First-principles data

When scheelite strontium tungsten oxide is calculated with GW (G₀W₀@PBE), the calculated minimum direct band gap is 6.492 eV.
We ran PBEsol on a nanosheet of WVSe₂Te₂ (+3% uniaxial strain along a shortest lattice vector) (remark: doubtful) and found that its work function φ is 4.8 eV.
We ran rVV10 on monoclinic WSeTe (Cm) (+0.8% biaxial strain in the (001) plane) and found that its calculated E_gap is 0.7 eV.
When a nanosheet of gallium monosulfide (GaS) is calculated with PBEsol (remark: doubtful), the hole effective mass (harmonic mean over directions) is 0.985 mₑ.
We ran SevenNet-l3i5 (machine-learned potential) on rhombohedral Nb₂CO (R3̄m) and found that its lowest ω_opt(Γ) (< 0 if imaginary) is 108.7 1/cm.
When AlBN2 (P3m1) (-1.2% uniaxial strain along [0001]) is calculated with PBE (remark: without LO-TO splitting), the highest-frequency Γ mode without LO–TO splitting is 1042 1/cm.
When tetragonal Sr₃Zr₂SnO₉ (P4/mmm) is calculated with PBE, the mean atomic volume is 14 Å³/atom.
When orthorhombic ordered Cd₀.₅Zn₀.₅CuO₂ (Pmm2) is calculated with PBEsol, the density of states within about 0.2 eV of the Fermi energy is 0.496 states/eV per atom, the degree of spin polarisation around EF is -67.31 % and the maximum site-projected spin moment is 0.650 Bohr magnetons.